SiH₂F₂ on Si-terminated h-MoSi₂(101̄1); detailed balance with unit sticking on optB88-vdW//rev-vdW-DF2 (remark: the same calculation in rev-vdW-DF2 missed its lab check on binding energies); log10 k_des (s⁻¹) at 200 °C 12.2; log10 k_des (s⁻¹) at 300 °C 12.6; log10 k_des (s⁻¹) at 400 °C 12.8
clean Si(001)-2×1, reaction AsH3(g) → AsH2* + H* (dissociative adsorption; AsH2 goes to the Si atom and H to the Sn atom) at the two atoms of one dimer (bare Si and bare Sn), 2.36 nm² cell; transition-state theory on r2SCAN+rVV10 (remark: this method missed its lab check on barriers; a lower path may exist); lg(r/s⁻¹) per free surface site, gas → TS, 1 Torr, 400 °C 3.6; lg(r/s⁻¹) per free surface site, gas → TS, 1 Torr, 600 °C 3.4; lg(r/s⁻¹) per free surface site, gas → TS, 1 Torr, 800 °C 3.2; lg(r/s⁻¹) per free surface site, gas → TS, 1 Torr, 1000 °C 3.2; log10 k (s⁻¹) for barrier crossing from the adsorbed state, 400 °C 6.3; log10 k (s⁻¹) for barrier crossing from the adsorbed state, 600 °C 7.8
TiO₂ in the anatase structure with Ti-site substitution of 1 Si per 16 f.u., stress-free, space group P-4m2; DFT (PBEsol) (remark: not checked against measurements); lowest Γ-point optical phonon frequency (48-atom cell, no LO-TO splitting) 70 1/cm; max. optical phonon freq. at Γ (48-atom cell, no NAC) 819 1/cm
a-InGaZnO (In:Ga:Zn = 5:1:6), In atom (neighbours O at 2.16, 2.17, 2.18, 2.20 and 2.31 Å; nearest metal Ga at 2.97 Å; 2.13 Å from the defect) at an O vacancy (charge +1; the missing O was bonded to 1 In, 1 Ga and 2 Zn; nearest metals Ga at 1.6 Å, In at 2.1 Å, Zn at 2.2 Å, Zn at 2.9 Å and Zn at 2.9 Å); r2SCAN meta-GGA (remark: not checked against measurements; a learned potential made the glass; it may ionize in a larger cell; this method's Ga and In couplings were 30 to 70% too small in two measured radicals; the isotropic part lacks core polarization; this form is never the stable one in HSE06); ¹¹⁵In hyperfine tensor average (Axx + Ayy + Azz)/3 1324 MHz; principal ¹¹⁵In hyperfine coupling constant of least magnitude 1272 MHz; principal hyperfine parameter Aii of ¹¹⁵In (second largest in magnitude) 1274 MHz; largest-magnitude principal value of the ¹¹⁵In hyperfine tensor 1427 MHz